Relaxed structures from a DFT study of these cases:
- Zn in place of one Si atom in the top plane of the Si/Ti-terminated C54-TiSi2(131) surface; axes a < b < c
- Zn in place of one Si atom 0.5 Å below the Si/Ti-terminated C54-TiSi2(131) surface; axes a < b < c
- Zn in place of one Si atom 2.8 Å below the Si/Ti-terminated C54-TiSi2(131) surface; axes a < b < c
- Zn in place of one Si atom 4.6 Å below the Si/Ti-terminated C54-TiSi2(131) surface; axes a < b < c

They can include metastable forms, forms that only their symmetry keeps from distorting, and reference structures, such as a clean host or a free molecule. Many lattices were held, and may come from another functional. Learned potentials proposed many of the starting structures, and made any amorphous part.

A slab (39 Si, 20 Ti and 1 Zn atoms), relaxed in rev-vdW-DF2 with the first 18 atoms held:
60
Lattice="8.3057 0 0 -4.139 8.8658 0 0 0 23.3" pbc="T T F"
Si -1.577 3.965 5.5
Si 1.216 3.954 5.54
Ti 3.972 3.96 5.52
Ti -2.25 8.393 5.52
Si 0.507 8.398 5.5
Si 3.299 8.387 5.54
Si 0.493 1.588 6.075
Si 3.285 1.577 6.115
Ti 6.042 1.582 6.095
Ti -0.18 6.015 6.095
Si 2.576 6.021 6.075
Si 5.368 6.01 6.115
Ti -0.194 3.316 7.821
Si 2.562 3.321 7.801
Si 5.355 3.31 7.841
Si -0.868 7.743 7.841
Ti 1.889 7.749 7.821
Si 4.646 7.754 7.801
Si 4.609 0.955 8.327
Si -1.614 5.39 8.325
Ti 1.863 0.941 8.368
Si 7.423 0.931 8.386
Si 1.197 5.367 8.389
Ti 3.947 5.374 8.365
Si 1.183 2.662 10.135
Ti 3.95 2.677 10.099
Si 6.71 2.666 10.094
Ti -2.269 7.107 10.112
Si 0.485 7.104 10.098
Si 3.267 7.096 10.135
Si 0.46 0.298 10.666
Si 3.26 0.299 10.693
Ti 6.007 0.291 10.686
Ti -0.216 4.733 10.682
Si 2.544 4.74 10.669
Si 5.336 4.733 10.684
Ti -0.205 2.018 12.431
Si 2.545 2.045 12.37
Si 5.338 2.01 12.437
Ti 1.869 6.471 12.44
Si 4.632 6.475 12.398
Si -0.896 6.452 12.469
Si -1.628 4.06 12.941
Si 1.197 4.065 13.043
Ti 3.928 4.099 12.97
Ti -2.298 8.545 12.969
Si 0.423 8.519 12.982
Si 3.306 8.493 13.083
Si 6.584 1.435 14.638
Si 0.36 5.841 14.604
Si 1.21 1.415 14.708
Ti 3.952 1.447 14.669
Ti -2.284 5.776 14.653
Si 3.291 5.848 14.708
Ti -0.28 3.434 15.226
Si 2.515 3.533 15.235
Ti 1.8 7.885 15.232
Si 5.247 3.515 15.273
Si -3.64 7.897 15.302
Zn -0.989 7.994 15.656

A slab (39 Si, 20 Ti and 1 Zn atoms), relaxed in rev-vdW-DF2 with the first 18 atoms held:
60
Lattice="8.3057 0 0 -4.139 8.8658 0 0 0 23.3" pbc="T T F"
Si -1.577 3.965 5.5
Si 1.216 3.954 5.54
Ti 3.972 3.96 5.52
Ti -2.25 8.393 5.52
Si 0.507 8.398 5.5
Si 3.299 8.387 5.54
Si 0.493 1.588 6.075
Si 3.285 1.577 6.115
Ti 6.042 1.582 6.095
Ti -0.18 6.015 6.095
Si 2.576 6.021 6.075
Si 5.368 6.01 6.115
Ti -0.194 3.316 7.821
Si 2.562 3.321 7.801
Si 5.355 3.31 7.841
Si -0.868 7.743 7.841
Ti 1.889 7.749 7.821
Si 4.646 7.754 7.801
Si 4.609 0.957 8.331
Si -1.614 5.39 8.317
Ti 1.866 0.939 8.365
Si 7.422 0.933 8.386
Si 1.199 5.365 8.386
Ti 3.946 5.373 8.366
Si 1.188 2.659 10.135
Ti 3.943 2.674 10.114
Si 6.699 2.668 10.089
Ti -2.268 7.109 10.098
Si 0.486 7.106 10.096
Si 3.269 7.095 10.133
Si 0.465 0.3 10.668
Si 3.256 0.3 10.709
Ti 6.02 0.294 10.693
Ti -0.21 4.719 10.675
Si 2.54 4.738 10.671
Si 5.333 4.734 10.674
Ti -0.232 2.041 12.406
Si 2.504 2.03 12.449
Si -0.874 6.444 12.422
Si 4.639 6.465 12.385
Si 5.339 2.009 12.459
Ti 1.892 6.475 12.452
Si -1.648 4.079 12.923
Ti 3.916 4.099 12.957
Ti -2.278 8.504 12.963
Si 0.441 8.515 12.953
Si 1.17 4.071 13.055
Si 3.332 8.518 13.078
Ti -2.256 5.791 14.644
Si 0.369 5.918 14.641
Ti 3.966 1.383 14.685
Si 6.65 1.458 14.681
Si 3.311 5.81 14.751
Zn 1.108 1.363 14.895
Si 2.5 3.527 15.193
Ti -0.355 3.58 15.244
Ti 1.822 7.906 15.212
Si 5.224 3.51 15.282
Si 4.633 7.821 15.259
Si -1.027 7.967 15.3

A slab (39 Si, 20 Ti and 1 Zn atoms), relaxed in rev-vdW-DF2 with the first 18 atoms held:
60
Lattice="8.3057 0 0 -4.139 8.8658 0 0 0 23.3" pbc="T T F"
Si -1.577 3.965 5.5
Si 1.216 3.954 5.54
Ti 3.972 3.96 5.52
Ti -2.25 8.393 5.52
Si 0.507 8.398 5.5
Si 3.299 8.387 5.54
Si 0.493 1.588 6.075
Si 3.285 1.577 6.115
Ti 6.042 1.582 6.095
Ti -0.18 6.015 6.095
Si 2.576 6.021 6.075
Si 5.368 6.01 6.115
Ti -0.194 3.316 7.821
Si 2.562 3.321 7.801
Si 5.355 3.31 7.841
Si -0.868 7.743 7.841
Ti 1.889 7.749 7.821
Si 4.646 7.754 7.801
Si 4.611 0.955 8.328
Si -1.617 5.387 8.33
Ti 1.866 0.944 8.365
Si 7.418 0.939 8.403
Si 1.197 5.365 8.384
Ti 3.948 5.369 8.363
Si 1.181 2.67 10.135
Ti 3.93 2.691 10.074
Ti -2.268 7.112 10.111
Si 0.484 7.093 10.099
Si 3.279 7.087 10.125
Si 6.679 2.658 10.158
Si 0.465 0.316 10.66
Si 3.277 0.313 10.704
Ti 6.026 0.25 10.653
Ti -0.218 4.731 10.682
Si 2.544 4.746 10.674
Si 5.336 4.724 10.719
Zn 5.319 2.039 12.426
Si 2.613 2.061 12.4
Ti 1.864 6.476 12.443
Si 4.625 6.514 12.395
Ti -0.169 2.048 12.45
Si -0.885 6.461 12.46
Si -1.639 4.116 12.947
Ti 3.896 4.185 13.016
Si 0.436 8.528 12.954
Si 3.249 8.534 13.017
Ti -2.307 8.563 12.966
Si 1.208 4.085 13.058
Si 6.576 1.437 14.648
Si 1.211 1.417 14.722
Ti 3.904 1.387 14.722
Ti -2.308 5.846 14.669
Si 0.345 5.884 14.674
Si 3.249 5.889 14.732
Ti -0.279 3.455 15.225
Si 5.282 3.5 15.209
Ti 1.787 7.906 15.245
Si -3.71 7.967 15.23
Si 2.494 3.513 15.267
Si -0.991 7.941 15.289

A slab (39 Si, 20 Ti and 1 Zn atoms), relaxed in rev-vdW-DF2 with the first 18 atoms held:
60
Lattice="8.3057 0 0 -4.139 8.8658 0 0 0 23.3" pbc="T T F"
Si -1.577 3.965 5.5
Si 1.216 3.954 5.54
Ti 3.972 3.96 5.52
Ti -2.25 8.393 5.52
Si 0.507 8.398 5.5
Si 3.299 8.387 5.54
Si 0.493 1.588 6.075
Si 3.285 1.577 6.115
Ti 6.042 1.582 6.095
Ti -0.18 6.015 6.095
Si 2.576 6.021 6.075
Si 5.368 6.01 6.115
Ti -0.194 3.316 7.821
Si 2.562 3.321 7.801
Si 5.355 3.31 7.841
Si -0.868 7.743 7.841
Ti 1.889 7.749 7.821
Si 4.646 7.754 7.801
Si 4.617 0.947 8.317
Ti 3.922 5.383 8.311
Ti 1.868 0.938 8.376
Si 7.416 0.937 8.401
Si -1.638 5.374 8.395
Si 1.191 5.368 8.392
Ti 3.934 2.626 10.084
Si 1.193 2.672 10.134
Si 6.701 2.674 10.098
Si 0.484 7.106 10.091
Si 3.292 7.085 10.133
Ti -2.263 7.17 10.108
Si 0.458 0.326 10.68
Si 3.258 0.303 10.7
Ti 6.011 0.289 10.691
Ti -0.171 4.727 10.699
Si 2.629 4.734 10.687
Zn 5.327 4.737 10.694
Si 5.332 2.042 12.429
Si 2.542 2.058 12.383
Si -0.929 6.448 12.428
Ti 1.848 6.475 12.429
Si 4.615 6.489 12.392
Ti -0.217 2.041 12.456
Si -1.653 4.088 12.957
Si 0.428 8.522 12.955
Ti -2.303 8.557 12.974
Si 1.204 4.077 13.065
Ti 3.906 4.107 13.063
Si 3.279 8.499 13.052
Si 1.207 1.411 14.722
Ti 3.923 1.407 14.668
Si 6.566 1.444 14.659
Ti -2.312 5.828 14.674
Si 0.332 5.884 14.664
Si 3.25 5.887 14.712
Ti -0.277 3.46 15.243
Ti 1.778 7.904 15.238
Si 2.482 3.512 15.273
Si 5.284 3.504 15.319
Si -3.698 7.956 15.26
Si -0.996 7.955 15.281
